Computed values

bare Ru(0001), reaction HfCl4 → HfCl3* + Cl* at a full inhibitor layer of butanoic acid (bound by nPrCOOH → C4H7O2* + ½ H2; 6.3 per nm²), less one molecule per cell,, 1.57 nm² cell by r2SCAN+rVV10 (remark: not checked against measurements; from a constrained structure, not a true saddle; the inhibitors move aside, over an unknown barrier; the top may be a constrained point on the way into the layer) => TS energy relative to separated reactants 0.32 eV, increase in TS energy caused by the inhibitor, relative to the uninhibited surface, each at its best site 3.14 eV